Simulation summary

crystal & space group & system & functional & remark & result \\
\hline
lead(II) selenate & P2₁/c & - & DFT (r2SCAN) & - & static dielectric constant 21.6 \\
ferric phosphite & P6₃/m & - & r²SCAN+U & - & mean phonon frequency (Fe) 248 cm-1; mean phonon frequency (H) 1448 cm-1; mean phonon frequency (P) 586 cm-1; mean phonon frequency (O) 492 cm-1 \\
MgTeO₄ & Cmmm & - & DFT (r2SCAN) & - & mean on site force constant (Mg) 175 N/m; mean on site force constant (Te) 722 N/m; mean on site force constant (O) 253 N/m \\
eulytite (bismuth orthosilicate) & - & T/K = 600 & DFT (r2SCAN) & - & lattice thermal conductivity 1.5 W/(m K); isotopically pure lattice thermal conductivity 1.5 W/(m K); lattice thermal conductivity in 100 nm grains 1.2 W/(m K); lattice thermal diffusivity 0.58 mm²/s; isochoric heat capacity 2.58 MJ/(m³ K); heat capacity weighted anharmonic linewidth percent of frequency 5.2 \\
Ti4GaC3 & P63/mmc & - & DFT (r2SCAN) & - & highest phonon energy 90 meV \\
sodium silver oxide Na₃AgO₂ & Ibam & - & DFT (r2SCAN) & - & energy above hull 0.0 meV/atom; cohesive energy 3.13 eV/atom; density 4.00 g/cm³ \\
scheelite-type calcium wolframate & - & - & DFT (r2SCAN) & - & electron Frohlich coupling 5.31; electron polaron binding 340 meV; hole Frohlich coupling 4.91; hole polaron binding 313 meV; mean longitudinal polar phonon 59 meV \\
palladium chromium titanium oxide PdCrTiO₆ & P4₂nm & T/K = 600 & DFT (r2SCAN) & - & cubic forces at classical thermal displacements percent of harmonic 19; four phonon percent of heat carrying phonons scattering 19; tunnelling percent of conductivity 34 \\
cadmium metaarsenate & P3̄1m & T/K = 600 & DFT (r2SCAN) & - & lattice thermal conductivity (a) 7.2 W/(m K); lattice thermal conductivity (b) 7.2 W/(m K); lattice thermal conductivity (c) 3.1 W/(m K) \\
ZrGa intermetallic & I4₁/amd & - & DFT (r2SCAN) & without LO-TO splitting & highest zone-center phonon 254 cm⁻¹ \\
SrMgAsF & P4/nmm & T/K = 600 & DFT (r2SCAN) & - & median free path (heat carriers) 6.5 nm; median speed (heat carriers) 2.2 km/s; median lifetime (heat carriers) 3.1 ps \\
GaCrTeO6 & P42nm & - & r²SCAN+U & without LO-TO splitting & highest zone-center phonon 792 cm⁻¹ \\